- ordered Sc3Mg0.5Zn0.5N (R32): PET-OMat-S (machine-learned potential) (remark: doubtful) formation energy per atom -0.90 eV/atom
- NaBe2Zn2P3 (R-3m), R-3m-ordered, unlike-pair fraction 100%: DFT-r2SCAN formation energy per atom -0.36 eV/atom